DFT results

r2SCAN+rVV10 predicts that C16H10AgClN4O6 (space group P-1) has a bulk elastic modulus of 20 GPa.